When Ag4HfSc3 in I4/mmm, No. 139 (I4/mmm chemical order, 42% hetero-pairs) is calculated with TM (remark: doubtful: it includes the strain energy of another functional's geometry), the formation energy is -0.12 eV per atom.